Simulation summary

Crystal, Case, Method, Remark, "E_seg at the most stable site (reference: most stable site in bulk Ru, negative = bound) [eV]"
Co at the (202̄1)[12̄10] symmetric tilt grain boundary in hcp Ru, solute coverage 1.39 atoms/nm², RPBE, the same calculation in r2SCAN missed its lab check, -0.29